| crystal | theory | Nb-P bond length to the leaving ligand in the reactant [Å] | overall Wiberg-Mayer bond order between the leaving ligand and the rest of the complex | relaxed force constant of the breaking bond [N/m] | atoms-in-molecules (AIM) charge on the leaving ligand in the reactant [e] | bond snapping energy (electronic, unrelaxed fragments) [kJ mol⁻¹] |
|---|---|---|---|---|---|---|
| the gas-phase reaction NbCl5(PH3) → NbCl5 + PH3 | PBE0-D3(BJ) | 2.704 | 0.44 | 76 | 0.17 | 103 |